With HSE06, we obtain for a N atom occupying an O lattice site paired with a N atom occupying an O lattice site in HfZrO$_{4}$ (space group No. 7) (polar orthorhombic phase, Hf and Zr in alternate (001) planes, charge +3, spin 1/2, on the O site with 2 Hf and 1 Zr at a mean 2.11 Å and the O site with 2 Hf and 2 Zr at a mean 2.19 Å, about C1 symmetry, nucleus: O with 1 Hf at 2.01 Å and 2 Zr at 2.05 to 2.13 Å, 2.89 Å from the atom with the most spin) an isotropic hyperfine interaction with the oxygen-17 nucleus of -6.35 MHz, a uniaxial hyperfine constant b of the oxygen-17 nucleus (A∥ = a + 2b) of -2.46 MHz, a ∫(ρ↑ − ρ↓) dV over the atom's Voronoi cell of 0.014 electrons, a l = 0 projected spin population in the atom's PAW sphere of 0.001 electrons and an atomic p spin population ρ$_{p}$ (PAW sphere) of 0.011 electrons. Calculations on a Li atom occupying a Zn lattice site in ZnO (charge -1, C3v symmetry, local vibrational mode: the 2nd highest of 2, in a phonon gap) with r2SCAN yield a fractional contribution to the mode's kinetic energy from the 3rd largest contributor of 3 oxygen atoms 1.97 Å from the defect's lithium of 0.04. Calculations on a V_O–H complex near the o-HfO$_{2}$(100)/a-SiO$_{2}$ interface (0.3 Å into the orthorhombic HfO2 from interface 1) with HSE06 (remark: one site in one model; the passivant doesn't stay bonded at the defect; its depth differs with its charge; not checked against measurements) yield a binding energy with respect to atomic H (positive = exothermic binding), q = +2 → +2 of 0.82 eV, a binding energy with respect to atomic H (positive = exothermic binding), q = 0 → 0 of 1.61 eV, a binding energy (positive if bound) relative to a free H atom (Fermi level at the VBM of orthorhombic HfO2) of 5.84 eV and a binding energy (positive if bound) relative to a free H atom (Fermi level at mid-gap of orthorhombic HfO2) of 2.82 eV. In the lab, GaP (F-43m) shows a defect level above the valence band of 1 eV (for Ti, donor, substitutional, DLTS and DLOS) and a defect level above the valence band of 1 eV (for Ti, donor, Ti3+/Ti4+, Ga site, capacitance spectroscopy). Calculations on a Ti atom occupying a Ga lattice site in GaP (net spin 0 μB at charge +1 and 1 μB at charge 0) with HISS (remark: this method missed its lab check) yield a donor level (+/0) above E$_{v}$ of 0.41 eV and a donor level (+/0) below E$_{c}$ of 2.14 eV. Calculations on an O atom (bonded to 1 In, 1 Ga and 1 Zn; 3.15 Å from the defect) at an O vacancy holding one H (charge +1; as H on metal; the missing O was bonded to 2 In and 1 Ga; nearest metals Ga at 1.7 Å, In at 2.2 Å, In at 2.3 Å, Ga at 3.0 Å and Zn at 3.1 Å) in amorphous InGaZnO4 of low density (4.75 g/cm³) with LAK on r²SCAN geometries (remark: such values missed their lab check; a learned potential made the glass) yield a ¹⁷O quadrupolar coupling constant C_Q of 5.22 MHz. Calculations on a Si interstitial defect in BN (space group No. 216) with r2SCAN (remark: the guest may have taken a host atom's site) yield a closest silicon–nitrogen distance, charge state +1 of 1.70 Å and a closest silicon–nitrogen distance, charge state -1 of 1.72 Å. Calculations on a Tc atom occupying a Ge lattice site in rutile GeO$_{2}$ (in its lowest form at each charge) with HSE06 (remark: the supercell may bias an open shell's anisotropy; not checked against measurements) yield a strain derivative of the defect formation energy, dE_f/dε, for biaxial tension in the (001) plane, q = +2, E$_{F}$ at the VBM of -73 meV/% and a strain coefficient of the formation energy for uniaxial stress along [100], tension positive, charge state q = +2, E$_{F}$ = VBM of -20 meV/%. With G0W0@ωB97X-D3(BJ)//ωB97X-D3(BJ), we obtain for gaseous SnH3(NMe2) (name: (dimethylamido)trihydridotin) (remark: not checked against measurements) a BE of occupied level 2 (levels counted from the highest, degeneracies grouped) of 11.4 eV, a BE of occupied level 3 (levels counted from the highest, degeneracies grouped) of 11.9 eV, a BE of occupied level 4 (levels counted from the highest, degeneracies grouped) of 11.9 eV, a BE of occupied level 5 (levels counted from the highest, degeneracies grouped) of 13.0 eV, a BE of occupied level 6 (levels counted from the highest, degeneracies grouped) of 13.8 eV and a BE of occupied level 7 (levels counted from the highest, degeneracies grouped) of 15.1 eV.